Simulation summary

[HSE06 on r²SCAN geometries] amorphous InGaZnO4 (cooled at 270 K/ps), O atom (neighbours Ga at 1.86 Å (which has 4 O), In at 2.13 Å (4 O), In at 2.14 Å (5 O); 2.62 Å from the defect) at an O vacancy (charge +1; the missing O was bonded to 2 In, 1 Ga and 1 Zn; nearest metals Ga at 1.9 Å, Zn at 2.0 Å, In at 2.2 Å, In at 2.3 Å and In at 3.7 Å) (remark: not checked against measurements; a learned potential made the glass; it may ionize in a larger cell; this form is never the stable one in HSE06): ¹⁷O isotropic hyperfine coupling constant = -145 MHz, smallest-magnitude ¹⁷O A-tensor principal component = -138 MHz, intermediate-magnitude principal component of the oxygen-17 hyperfine interaction = -140 MHz, principal ¹⁷O HFCC (largest in magnitude) = -156 MHz